formula; space group; functional; wavelength (dip in reflectance) [nm]; reflectance (dip in reflectance) [%]
intermetallic TaNi2Ir; Amm2; DFT-r2SCAN; 400; 56
intermetallic ZrTi2Pd9; P4/mmm; DFT-r2SCAN; 460; 59
Zr4CBi2N; P-3m1; DFT-r2SCAN; 470; 44
Pt2GaSi2 (platinum gallium silicide); P63/mmc; DFT-r2SCAN; 520; 38
intermetallic Ca3AgZn2; P4/mmm; DFT-r2SCAN; 540; 41
intermetallic V2MnFe; P4/mmm; DFT-r2SCAN; 630; 47
Cu2AgAu; P4/mmm; DFT-r2SCAN; 420; 44
MoSi2-type Au2Al; -; DFT-r2SCAN; 520; 56
Sr2RhSi (strontium rhodium silicide); R3m; r2SCAN+rVV10; 510; 41
ScMgB (scandium magnesium boride); P-3m1; DFT-r2SCAN; 400; 40
La3Ga4Si4; C2/m; DFT-r2SCAN; 480; 52
KHg2F6; C2/m; r2SCAN+rVV10; 470; 7
Ti2Pd4Cu3; C2/m; DFT-r2SCAN; 570; 53
intermetallic SrLaAl4; F-43m; DFT-r2SCAN; 610; 59
Ba2Pd4Ge3Bi; P-4m2; DFT-r2SCAN; 450; 32
ErAgGe (erbium silver germanide); P-62m; DFT-r2SCAN; 450; 46
Ag3As; I4/mmm; DFT-r2SCAN; 600; 52
intermetallic CaCu5; R32; DFT-r2SCAN; 500; 48
intermetallic MgNi4Ga8; I4/mmm; DFT-r2SCAN; 400; 49
beta-Sr2GeN2; -; DFT-r2SCAN; 700; 18
Nb2PTe2; R-3m; r2SCAN+rVV10; 700; 40
CrUS3; Pnma; DFT-r2SCAN; 560; 24
Pd2ScO4 (palladium scandium oxide); I41/a; DFT-r2SCAN; 650; 20
intermetallic Sc4Pt7Ga6; Im-3m; DFT-r2SCAN; 520; 44
LaRuRh2B; P4/mmm; DFT-r2SCAN; 630; 46
Sc2S (scandium sulfide); P63/mmc; DFT-r2SCAN; 440; 25
intermetallic Pd3AuAl4; R3; DFT-r2SCAN; 560; 46
intermetallic MgRhPdSn; F-43m; DFT-r2SCAN; 460; 31
MnFeCoGe; F-43m; DFT-r2SCAN; 600; 45
intermetallic BaSrMgZn; P4mm; DFT-r2SCAN; 650; 54
Zr6Al2P (zirconium aluminum phosphide); P-62m; DFT-r2SCAN; 480; 40
intermetallic Fe5Ni; P4/mmm; DFT-r2SCAN; 410; 51